{"compound": "LiIn3", "space_group": "Pm-3m, no. 221", "method": "r2SCAN", "density of states within about 0.4 eV of the Fermi energy [states/eV per atom]": 0.355}
{"compound": "AlB2-type yttrium diboride", "method": "PBEsol", "density of states within about 0.4 eV of the Fermi energy [states/eV per atom]": 0.336}
{"compound": "Hf3ZrNb2C3N3", "space_group": "Pm, no. 6", "method": "PBEsol", "density of states within about 0.4 eV of the Fermi energy [states/eV per atom]": 0.262, "ΔH_mix relative to Hf4Nb2C3N3 (Pm) and Zr4Nb2C3N3 (Pm) [meV/atom]": 1.445}
{"compound": "FeCo2PtNi4", "space_group": "P-4m2", "method": "PBEsol", "density of states within about 0.4 eV of the Fermi energy [states/eV per atom]": 1.128, "spin polarization P close to the Fermi level [%]": -52.51, "largest local spin magnetic moment μ_spin [μB]": 2.681}
{"compound": "LaIrNiAs2", "space_group": "Cmme, no. 67", "system": "Cu substitutional on Ni (CuNi), 1 in 6", "method": "PBE", "density of states within about 0.4 eV of the Fermi energy [states/eV per atom]": 0.495}
{"compound": "Ni2TlS2", "space_group": "I4/mmm", "system": "Se substituting for S, 1 in 10", "method": "PBE", "density of states within about 0.4 eV of the Fermi energy [states/eV per atom]": 0.924}
{"compound": "Mn2PtNi", "space_group": "Cmmm, no. 65", "method": "PBEsol", "density of states within about 0.4 eV of the Fermi energy [states/eV per atom]": 0.699, "spin polarization P close to the Fermi level [%]": -19.50, "largest local spin magnetic moment μ_spin [μB]": 3.592}
{"compound": "Cu7Ni", "space_group": "Fm-3m, no. 225", "system": "neutral Ni vacancy (VNi), 32-atom cell", "method": "PBE", "density of states within about 0.4 eV of the Fermi energy [states/eV per atom]": 0.386}
{"compound": "TiTaMo6", "space_group": "P4/mmm, no. 123", "method": "WC", "density of states within about 0.4 eV of the Fermi energy [states/eV per atom]": 0.640}
{"compound": "Ge4Si3C", "space_group": "P3m1, no. 156", "method": "PBEsol", "density of states within about 0.4 eV of the Fermi energy [states/eV per atom]": 0.133}
{"compound": "Nb2S3Se", "space_group": "P3m1", "system": "Br substituting for Se, 1 in 4", "method": "LDA", "density of states within about 0.4 eV of the Fermi energy [states/eV per atom]": 0.597}
{"compound": "rhodium metal", "space_group": "P63/mmc, no. 194", "method": "r2SCAN", "density of states within about 0.4 eV of the Fermi energy [states/eV per atom]": 1.429}